Computed values

r²SCAN's bands with HSE06's correction to the gap (without spin-orbit coupling) predicts that CsInBiSb (Pc) (temperature: 300, doping: 20) has a calculated band gap of the bands used, negative for an overlap of 0.99 eV.